Sr3LaY3Te8 (R-3m) | r2SCAN+rVV10 | unscreened free-carrier plasma energy ħω_p: 2.87 eV | minimum principal-axis bare plasma energy ħω_p,min: 2.59 eV | lowest-energy plasmon: 1.17 eV | width Δ(ħω) of the transparency band above the plasmon: 1.21 eV | total solar absorptance of an opaque surface: 72 % | visible light transmittance of a 10 nm film: 79 %